DFT results

According to rev-vdW-DF2, the band of the O-H stretch of hydrogen-bonded OH bonded to Si (the higher in wavenumber of 2 such; one mode per cell) at the reacting site after the step O-SiMe3* + SiH(NMe2)3 → O-SiH(NMe2)2* + SiMe3(NMe2) (earlier: SiMe3(NMe2) binds at O-H and loses NMe2 as HNMe2) on α-cristobalite SiO2(101) with 4.9 single silanols per nm² (1.6 nm² cell) (remark: not checked against measurements; the product may have lower forms) has a surface-normal component of the infrared intensity per cell of 15 km/mol.